alpha-cristobalite GeO2 (P41212), (100) surface, 5.0 Å film
functional: GGA-PBE
ionization potential (IP): 8.21 eV